r2SCAN+rVV10 shifted to the HSE06 gap run on orthorhombic NpHgSr2S5 (space group Cmc21, #36) finished: a-axis refractive index at 589 nm = 2.72, index of refraction along b at a wavelength of 589 nm = 2.60, refractive index at 589 nm for light polarized along c = 2.61
r2SCAN+rVV10 shifted to the HSE06 gap run on orthorhombic ZnNaRb2Cl5 (space group Cmc21, #36) finished: a-axis refractive index at 589 nm = 1.65, index of refraction along b at a wavelength of 589 nm = 1.64, refractive index at 589 nm for light polarized along c = 1.65
r2SCAN+rVV10 shifted to the HSE06 gap run on triclinic In2NiSe4 (space group P1, #1) finished: refractive index at 589 nm for light polarized at 36° to b = 3.10, n(589 nm) at 54° from c = 3.16, n(589 nm) at 21° from the a axis = 3.25
r2SCAN+U shifted to the HSE06 gap run on orthorhombic NiMg2O3 (space group Immm, #71) finished: a-axis refractive index at 589 nm = 1.84, index of refraction along b at a wavelength of 589 nm = 1.90, refractive index at 589 nm for light polarized along c = 1.84
r2SCAN+rVV10 shifted to the HSE06 gap run on Na3NpSb2Se6 (space group C2/m) finished: refractive index n for 589 nm light polarised normal to (001) = 3.04, index of refraction along b at a wavelength of 589 nm = 3.44, a-axis refractive index at 589 nm = 3.44
r2SCAN shifted to the HSE06 gap+SOC run on KLiTeCl6 (space group P312) finished: RI at 589 nm (polarization ⊥ c) = 2.08, refractive index at 589 nm for light polarized along c = 2.05
r2SCAN+rVV10 shifted to the HSE06 gap run on C30H22Co2N4O10 (space group P-1) finished: n(589 nm) at 43° from the a axis = 1.59, refractive index at 589 nm for light polarized at 43° to b = 1.94, n(589 nm) at 40° from c = 2.10
r2SCAN shifted to the HSE06 gap run on orthorhombic Ag6BaO4 (space group Pnna, #52) finished: a-axis refractive index at 589 nm = 2.66, index of refraction along b at a wavelength of 589 nm = 2.68, refractive index at 589 nm for light polarized along c = 2.65
r2SCAN+rVV10 shifted to the HSE06 gap run on monoclinic PdTeO3 (space group C2/m, #12) finished: n(589 nm) at 5° from c = 2.54, refractive index at 589 nm for light polarized almost perpendicular to the bc plane = 2.74, index of refraction along b at a wavelength of 589 nm = 2.84
r2SCAN shifted to the HSE06 gap+SOC run on monoclinic CaNa2I2Br2 (space group C2/m, #12) finished: index of refraction along b at a wavelength of 589 nm = 1.83, n(589 nm) at 12° from the a axis = 1.83, n(589 nm) at 36° from c = 1.90
r2SCAN shifted to the HSE06 gap run on monoclinic FeAs4 (space group C2/m, #12) finished: index of refraction along b at a wavelength of 589 nm = 4.68, a-axis refractive index at 589 nm = 4.75, refractive index n for 589 nm light polarised normal to (001) = 5.15
r2SCAN shifted to the HSE06 gap run on stannite InZn2CuS4 (space group I-42m, #121) finished: RI at 589 nm (polarization ⊥ c) = 2.75, refractive index at 589 nm for light polarized along c = 2.66
r2SCAN+rVV10 shifted to the HSE06 gap run on Sr4SiP4 (space group P42/nmc) finished: RI at 589 nm (polarization ⊥ c) = 3.46, refractive index at 589 nm for light polarized along c = 3.25
r2SCAN shifted to the HSE06 gap run on rhombohedral MgGd2GeO6 (space group R-3, #148) finished: RI at 589 nm (polarization ⊥ c) = 1.97, refractive index at 589 nm for light polarized along c = 1.92
r2SCAN+U shifted to the HSE06 gap run on orthorhombic SrV2O10As2 (space group P212121, #19) finished: a-axis refractive index at 589 nm = 2.09, index of refraction along b at a wavelength of 589 nm = 1.95, refractive index at 589 nm for light polarized along c = 1.96
r2SCAN+rVV10 shifted to the HSE06 gap run on monoclinic UAg2Ba2S5 (space group C2/m, #12) finished: a-axis refractive index at 589 nm = 2.46, refractive index n for 589 nm light polarised normal to (001) = 2.53, index of refraction along b at a wavelength of 589 nm = 2.79